Computed values

Sn2HfF8, Ga substituting for Sn in a sheet, 1 in 8 | hybrid DFT (HSE06) | computed widest gap near the Fermi level: 2.512 eV | computed gap between filled and empty levels: 2.512 eV | net spin moment of the cell: 1 μB
tetragonal ordered Mg₀.₅Cd₀.₂₅Hg₀.₂₅Te [I-4], Bi incorporated on the Te sublattice (BiTe), substituted fraction x = 1/16 | HISS (remark: doubtful) | computed widest gap near the Fermi level: 1.145 eV | net spin moment of the cell: 1 μB | largest spin moment on one atom: 0.295 μB